Calculated properties

Formula & Space group & Case & Functional & Remark & Result \\
\hline
tantalum tin sulfide TaSn₂S₆ & R-3, rhombohedral & - & r²SCAN+D3(BJ) & - & D_calc 4.984 g/cc; mean nearest-neighbor separation 2.495 Å; a-axis length 6.341 Å; c-axis lattice parameter 17.53 Å; average nearest-neighbor distance at the 6-coordinate Ta site 2.468 Å \\
Sr2AgO2Br & R-3m & - & DD-r²SCANH & - & theoretical bandgap energy 5.21 eV \\
C₆H₆In₂Br₂Se₄ & P-1, triclinic & pressurized to 1 GPa & rVV10 & doubtful & directional harmonic mean hole mass ⟨1/mh*⟩⁻¹ 1.762 m_e \\
C6H14O5 & C2 & at 3 GPa & r²SCAN+D3(BJ) & - & mean atomic volume 6.7 A^3/atom \\
CoAg3 & Pm-3m & - & AM05 & - & density of states N(E) averaged over approximately EF ± 0.2 eV 1.576 states/eV per atom; Hill-averaged shear modulus GH 39.16 GPa; E_VRH 106.7 GPa; C11 153.6 GPa; C12 116.5 GPa; C44 64.25 GPa \\
cesium ytterbium fluoride CsYbF₃ & Pm-3m, cubic & - & HSE06+BSE & - & median of the energy distribution of optical transitions 13.40 eV \\
ordered Hg₀.₈Zn₀.₂Se₀.₄Te₀.₆ & R3m, rhombohedral & - & Stillinger-Weber (force field) & - & lowest zone-center optical phonon frequency (negative if imaginary) 23.91 cm-1 \\
MoSbF₆ & R-3, rhombohedral & same cell size and shape as MoBiF₆ & HSE06 hybrid DFT & - & largest atomic spin magnetic moment 2.629 μB; median of the energy distribution of optical transitions 9.882 eV \\
cobalt selenide Co₉Se₈ & Fm-3m, cubic & - & SevenNet-l3i5 (machine-learned potential) & - & mean atomic volume 16.2 A^3/atom \\
MnAgIn2Te4 & I-42m & - & r2SCAN meta-GGA & - & density of states N(E) averaged over approximately EF ± 0.2 eV 0.380 states/eV per atom; spin polarization around the Fermi energy -53.52 %; C11 45.26 GPa; C12 28.95 GPa; C13 31.73 GPa; C33 39.49 GPa \\
Sc2AsBi & P4/mmm & - & GGA-PBEsol & - & B0 76 GPa \\
ordered In₀.₅Al₀.₅S & I-42d, tetragonal & - & r2SCAN meta-GGA & - & ΔEf -0.89 eV/atom \\
HfP₂O₆F₂ & P-3m1, trigonal & - & r2SCAN meta-GGA & doubtful & directional harmonic mean hole mass ⟨1/mh*⟩⁻¹ 2.144 m_e \\
intermetallic Fe₃Ir₂Pt₄Ni₃ & P2/m, monoclinic & - & PET-OMat-S (machine-learned potential) & - & Hill-averaged shear modulus GH 100.3 GPa; E_VRH 235.0 GPa; Poisson's ratio (Hill) 0.171; vL (polycrystal) 4.038 km s⁻¹; isotropic aggregate VS 2.543 km s⁻¹; Debye temperature (elastic) 350.4 K \\
zirconium hafnium tin selenide ZrHfSnSe₆ & P3m1, trigonal & - & HSE12 & - & theoretical lowest direct bandgap 1.868 eV \\
Ga₃Al₃P₂Sb₄ & Cm, monoclinic & - & r2SCAN meta-GGA & - & theoretical lowest direct bandgap 0.403 eV \\
ordered Ga₀.₅Al₀.₅N & Pca2₁, orthorhombic & - & r2SCAN meta-GGA & - & mean atomic volume 10.9 A^3/atom \\
titanium molybdenum nitride TiMoN & I4₁md, tetragonal & +1% axial strain in the [110] direction & PET-OMat-S (machine-learned potential) & - & ΔE vs. the undeformed cell 0.692 meV atom⁻¹; uniaxial stress σ (positive in tension) 1.843 GPa \\
rubidium potassium sodium phosphide RbKNaP & P6₃mc, hexagonal & - & rSCAN & - & theoretical bandgap energy 0.64 eV \\
Au2InBi2 & P21/m & - & r2SCAN meta-GGA & doubtful: it includes the strain energy of another functional's geometry & ΔEf -0.02 eV/atom \\
intermetallic Ti₂Fe₃Al & P4/mmm, tetragonal & +1% axial strain in the [001] direction & WC & - & density of states N(E) averaged over approximately EF ± 0.2 eV 0.963 states/eV per atom; ΔE vs. the undeformed cell 0.948 meV atom⁻¹; uniaxial stress σ (positive in tension) 2.377 GPa \\
Cd₂AsCl & R3m, rhombohedral & - & r2SCAN meta-GGA & - & mean atomic volume 29.6 A^3/atom \\
MgCuSTe & P4/mmm, tetragonal & pressurized to 1.5 GPa & PBEsol+D3(BJ) & - & density of states N(E) averaged over approximately EF ± 0.2 eV 0.383 states/eV per atom; ⟨vF⟩ 5.812 10⁵ m/s \\
C2Cl4N3P & Cmcm & +1.5% biaxial strain in the (010) plane & r²SCAN+D4 & - & mean atomic volume 19.9 A^3/atom \\